{"formula": "monoclinic HfO2", "sg": "P21/c", "case": "Sc on Hf's site next to Y on Hf's site", "xc": "HSE06 hybrid DFT", "metastable charge-state transition level (0/1-) referenced to the VBM [eV]": 1.60, "metastable charge-state transition level (0/1-) under the CBM [eV]": 4.09, "metastable charge-state transition level (1-/2-) referenced to the VBM [eV]": 0.73, "metastable charge-state transition level (1-/2-) under the CBM [eV]": 4.96}
{"formula": "ordered Hf0.5Zr0.5O2", "sg": "Pc, #7", "case": "pair made of Hf-site La and Hf-site La, chemically ordered alloy", "xc": "r2SCAN meta-GGA", "remark": "La_Hf–La_Hf(-2) can rearrange into a lower defect; La_Hf–La_Hf can rearrange into a lower defect", "metastable charge-state transition level (1-/2-) referenced to the VBM [eV]": 0.31}
{"formula": "m-ZrO2", "case": "vacant Zr site", "xc": "PBE0", "remark": "v_Zr can rearrange into a lower defect", "metastable charge-state transition level (2-/3-) referenced to the VBM [eV]": 2.65, "metastable charge-state transition level (3-/4-) referenced to the VBM [eV]": 2.12}
{"formula": "corundum (Al2O3)", "case": "pair made of Al-site Ge and Al-site Ge", "xc": "HSE06 hybrid DFT", "remark": "some electrons of Ge_Al–Ge_Al(-4) may be the host's own", "metastable charge-state transition level (3-/4-) referenced to the VBM [eV]": 7.84, "metastable charge-state transition level (3-/4-) under the CBM [eV]": 0.27}